First-principles data

ZnPt (No. 59) by r2SCAN → bulk modulus 174 GPa
Pd4Lu3 (No. 148), neutral Pd vacancy (VPd) (site 3 of 3), calculated in a cell of 28 atoms by HSE06 → density of states within about 0.4 eV of the Fermi level 0.389 states/eV per atom
GaTi3N (No. 127) by PET-OMat-S (machine-learned potential) → elastic constant C44 38.50 GPa, Poisson's ratio (Hill average) 0.331, longitudinal speed of sound in a polycrystal 6.581 km/s, transverse speed of sound in a polycrystal 3.305 km/s, elastic Debye temperature 459.4 K
Cu7CaO12 (No. 204), neutral N interstitial (N_i), calculated in a cell of 40 atoms by r2SCAN → largest shift of a host atom 1.153 Å
RbAuS2 (P4/mbm) by HSE06 → computed band gap 2.24 eV
D022 Al3Nb (No. 139) by HSE06 → density of states within about 0.4 eV of the Fermi level 0.127 states/eV per atom
BiSbSe2Te (No. 160), 2D slab, 2 monolayers by rev-vdW-DF2 → mean electron effective mass 0.09 m_e
Au3Cu (R-3m), (11-20) surface, 8.5 Å film by HSE06 (remark: doubtful: it includes the strain energy of another functional's geometry) → surface energy 1.09 J/m2
MnKSbI6(11-20) surface (No. 149), d_slab = 11.3 Å by PBEsol → net magnetic moment 0.56 μB/atom
Mg2La2Sb2N (I4/mmm) by r²SCAN+D3(BJ) → density of states within about 0.4 eV of the Fermi level 0.336 states/eV per atom
Ga2NiRhSr (No. 119), Pt replacing Rh (PtRh), 1/5 substitution by PET-OMat-S (machine-learned potential) → substitution energy -0.37 eV
Sn3GeSi10 (No. 8), P replacing Si (PSi) (site 9 of 10), 1/50 substitution by HSE06 → substitution energy 0.60 eV
GaIn3P2Sb2 (No. 1), Si replacing Ga (SiGa), 1/4 substitution by HSE06 → computed gap between filled and empty levels 0.000 eV
Au2PtY(100) surface (No. 139), d_slab = 6.1 Å by PBEsol → work function 4.45 eV
As2S2Se, Pb replacing As (PbAs) (site 2 of 2) in a sheet, 1/8 substitution by WC (remark: doubtful) → work function 5.53 eV
6R-TaS2 by rev-vdW-DF2 → density of states within about 0.4 eV of the Fermi level 0.519 states/eV per atom
2H-NbS2, Gd replacing Nb (GdNb), 1/8 substitution by r²SCAN+D3(BJ) (remark: doubtful) → net spin moment of the cell 4.178 μB
SrZn4Ge3 (P4/mmm), neutral Sr vacancy, 32-atom cell by PBEsol → density of states within about 0.4 eV of the Fermi level 0.253 states/eV per atom
RuLaBa2S5O (No. 107) by HSE06 (remark: not the ground state; doubtful: it includes the strain energy of another functional's geometry) → energy of mixing from Ba2LaRuO6 and Ba2LaRuS6 in the Fm-3m structure -1.479 meV/atom
GaCu2Ni3 (No. 65) by SOGGA → density of states within about 0.4 eV of the Fermi level 0.720 states/eV per atom
Al2SnO4 (No. 40), neutral Al vacancy (VAl), calculated in a cell of 42 atoms by rMS-RPBEl → net spin moment of the cell 1 μB, largest spin moment on one atom 0.408 μB
Au2Ca2Ba (No. 36) by LDA → density of states within about 0.4 eV of the Fermi level 0.709 states/eV per atom
CuPd2Hf (No. 59), Zr replacing Hf (ZrHf), 1/8 substitution by HSE06 → substitution energy 0.04 eV
Ni4La2SbAs3 (No. 115), Pb replacing Sb (PbSb), 1/4 substitution by HSE06 → density of states within about 0.4 eV of the Fermi level 0.397 states/eV per atom